Simulation summary

When Zr2ZnAl3 [P63/mmc] is calculated with PBEsol, the formation energy is -0.52 eV per atom.